With PBEsol, we obtain for CaZnGa (space group P-6m2) (wavelength: 574, thickness: 10) a chroma in the L*a*b* color space of 15, a solar-weighted absorptance of a planar surface of 34 %, a T_vis (10 nm film) of 35 % and a spectral width of the hyperbolic region of 0.00 eV.
With PBEsol, we obtain for tetragonal CdSrTl2 (space group P4/mmm, #123) (wavelength: 532, thickness: 10) a chroma in the L*a*b* color space of 5, a solar-weighted absorptance of a planar surface of 19 %, a visible light transmittance of a film 10 nm thick of 37 %, a spectral width of the hyperbolic region of 0.00 eV and a reflectivity difference ΔR between polarisations at λ = 532 nm of 5 points.